Calculated properties

- diamond cubic Si (Fd3̄m), substitutional niobium, defect conc. 1E20/cm3, q = -1, 2 unpaired e⁻, excl. free-carrier scattering: HSE06 (partly with r2SCAN force constants) + T-matrix and Boltzmann transport (remark: the same calculation in r2SCAN missed its lab check on dopants that give free carriers; leaves out scattering by the defect's spin or reorientation; from a small supercell, whose images affect the defect strongly) average rate of phonon scattering by defects at 1 THz 0.43 ns⁻¹, average rate of phonon scattering by defects at 1.5 THz 3.4 ns⁻¹, average rate of phonon scattering by defects at 2 THz 57 ns⁻¹, average rate of phonon scattering by defects at 3 THz 83 ns⁻¹, average rate of phonon scattering by defects at 4 THz 200 ns⁻¹, average rate of phonon scattering by defects at 6 THz 130 ns⁻¹